First-principles data

compound	space group	case	functional	result
PtMo$_{5}$Ta$_{6}$	Immm	-	r2SCAN meta-GGA	Im ε$_{inter}$ at ħω = 0.5 eV 114; Im ε$_{inter}$ at ħω = 0.75 eV 60; Im ε$_{inter}$ at ħω = 1 eV 40; Im ε$_{inter}$ at ħω = 1.25 eV 38; Im ε$_{inter}$ at ħω = 1.5 eV 37; Im ε$_{inter}$ at ħω = 2 eV 31
Ir$_{2}$ScSi$_{2}$	P4/nmm	-	r2SCAN meta-GGA	bulk elastic modulus 203 GPa
Bi$_{2}$RuSc$_{3}$Y$_{3}$	P$\bar{6}$2m	-	r²SCAN+rVV10	plasma energy ħω_p 1.87 eV; square root of the mean-square Fermi velocity 2.11 ×10⁵ m/s; ρ·λ 32.3 ×10⁻¹⁶ Ω m²; lowest Drude plasma frequency 1.81 eV; ω$_{p}$,max 1.98 eV; resistivity × MFP along the best axis 27.0 ×10⁻¹⁶ Ω m²
K2LiCaBr5	Cmc21	-	r²SCAN+rVV10 shifted to the HSE06 gap	direct absorption onset at α = 1 μm⁻¹ 5.82 eV; calculated onset–gap separation (E$_{onset}$ − E$_{gap}$) 0.15 eV; direct absorption onset at α = 10 μm⁻¹ 6.63 eV; direct optical absorption coefficient α at λ = 589 nm 0.00 per μm; maximum theoretical PV efficiency for a 0.5-micrometer-thick absorber (direct absorption only) 0.0 %
Pt12In3Bi	P4/mmm	-	r2SCAN meta-GGA	heat of formation -0.3 eV per atom
SrCu6Sb2	P4/mmm	121Sb Mössbauer spectrum	r2SCAN meta-GGA	Sb isomer shift relative to InSb 0.58 mm/s; quadrupole coupling eQV_zz at the Sb site -6.98 mm/s; V$_{zz}$ at the Sb nucleus 15.9 ×10²¹ V/m²; asymmetry parameter of the electric field gradient at Sb 0.00
Ag$_{2}$Mg$_{4}$Ba	R$\bar{3}$m	-	r2SCAN meta-GGA	spectral width of the indefinite-permittivity range 0.00 eV; average interband ε₂ between 800 and 2500 nm 29
FeMoV$_{2}$	P4/mmm	-	r2SCAN meta-GGA	V$_{zz}$ at the V nucleus 0.96 ×10²¹ V/m²; asymmetry parameter of the electric field gradient at V 0.55; magnitude of the V quadrupole coupling constant 1.20 MHz; maximum vanadium nuclear quadrupole resonance (NQR) frequency 0.250 MHz; V$_{zz}$ at the Mo nucleus -5.80 ×10²¹ V/m²; asymmetry parameter of the electric field gradient at Mo 0.00